Computed values

At the RPBE//r2SCAN+rVV10 level, the removal of one surface atom as ZnBr2(g) on amorphous InGaZnO4 with 6.0 HBr nm⁻² adsorbed on the clean surface (1.16 nm² cell) (remark: not checked against measurements; a rebuilt layer, which a real surface needn't reach; an upper bound; one patch of a glass that a learned potential made) shows an energy required for removal at the least strongly held site found, any ligands being taken from the surface of 0.23 eV.
At the RPBE//r2SCAN+rVV10 level, the removal of one surface atom as GeO(g) on Ge(111) surface with each top-layer Ge bonded to one H, after 1.6 O/nm² are adsorbed (1.25 nm² cell) (remark: not checked against measurements; an upper bound) shows an energy required for removal at the least strongly held site found, any ligands being taken from the surface of 2.85 eV.
According to RPBE//r2SCAN+rVV10, the removal of one surface atom as Ag(g) on initially bare Ag(100), after adsorbing 0.8 O per nm² (1.33 nm² cell) (remark: not checked against measurements; an upper bound) has an energy required for removal at the least strongly held site found, any ligands being taken from the surface of 2.36 eV.
According to RPBE//r2SCAN+rVV10, the removal of one surface atom as AlBr3(g) on AlN(10-10) with one OH on each top Al and one H on each top N, after 4.3 OH per nm² are replaced by Br (0.93 nm² cell) (remark: not checked against measurements; an upper bound; the starting surface has a lower form) has an energy required for removal at the least strongly held site found, any ligands being taken from the surface of 4.47 eV.
According to rev-vdW-DF2//r2SCAN+rVV10, the removal of one surface atom as H2O(g) on reconstructed hydroxylated tetragonal SrTiO3(001) with SrO termination, μ2-OH bridging two Sr plus lattice OH, after adsorption of 6.6 HF/nm² (1.21 nm² cell) (remark: not checked against measurements; a rebuilt layer, which a real surface needn't reach; an upper bound) has an energy required for removal at the least strongly held site found, any ligands being taken from the surface of 0.79 eV.
According to r2SCAN+rVV10, the removal of one surface atom as Pd(g) on initially bare Pd(111), after adsorbing 5.1 Br per nm² (0.79 nm² cell) (remark: not checked against measurements; an upper bound; its electronic state is in doubt; r2SCAN+rVV10's magnetism here may be an artefact) has an energy required for removal at the least strongly held site found, any ligands being taken from the surface of 5.19 eV.
At the rev-vdW-DF2//r2SCAN+rVV10 level, the removal of one surface atom as H2O(g) on previously adsorbate-free (110) face of rutile-structure GeO2 loaded with 5.6 HCl per square nanometer (1.07 nm² cell) (remark: not checked against measurements; an upper bound; sensitive to the slab's thickness) shows an energy required for removal at the least strongly held site found, any ligands being taken from the surface of 0.88 eV.
At the RPBE//r2SCAN+rVV10 level, the removal of one surface atom as Au(g) on Au(100) + 5.9 F/nm² (adsorbed on the bare surface) (1.34 nm² cell) (remark: not checked against measurements; an upper bound) shows an energy required for removal at the least strongly held site found, any ligands being taken from the surface of 2.50 eV.
At the rev-vdW-DF2//r2SCAN+rVV10 level, the removal of one surface atom as SiF4(g) on F-covered 4H-SiC(11-20) (bare starting surface, 14.9 F nm⁻²) (1.07 nm² cell) (remark: not checked against measurements; a rebuilt layer, which a real surface needn't reach; an upper bound) shows an energy required for removal at the least strongly held site found, any ligands being taken from the surface of 1.48 eV.
At the r2SCAN+rVV10 level, the removal of one surface atom as CoCl2(g) on Co(0001) + 19.0 Cl/nm² (adsorbed on the bare surface) (0.63 nm² cell) (remark: not checked against measurements; a lower structure may exist; a rebuilt layer, which a real surface needn't reach; an upper bound; may include the layer's own relaxation) shows an energy required for removal at the least strongly held site found, any ligands being taken from the surface of 2.12 eV.
According to r2SCAN+rVV10, the removal of one surface atom as TiBr(g) on C54-type TiSi2(001), clean and reconstructed, after Br adsorption at 7.7 nm⁻² (1.57 nm² cell) (remark: not checked against measurements; a rebuilt layer, which a real surface needn't reach; an upper bound) has an energy required for removal at the least strongly held site found, any ligands being taken from the surface of 5.54 eV.
According to HSE06//r2SCAN+rVV10, the removal of one surface atom as H2O(g) on amorphous Si2N2O with 1.7 NH2, 3.4 OH and 3.4 NH per nm², after adsorbing 5.1 HF per nm² (1.18 nm² cell) (remark: not checked against measurements; a rebuilt layer, which a real surface needn't reach; an upper bound; one patch of a glass that a learned potential made; the starting surface has a lower form) has an energy required for removal at the least strongly held site found, any ligands being taken from the surface of 1.00 eV.